DFT results

Compound & Case & Method & Net Bader charge on the adsorbate [e] & Work function change on adsorption [eV] & Highest harmonic wavenumber of the adsorbate [cm-1] \\
\hline
CF$_3$CO adsorbed on N-precovered Ir(111) with 3.9 N atoms per nm² & A = 1.03 nm² & rev-vdW-DF2 & -0.33 & 0.15 & 1409 \\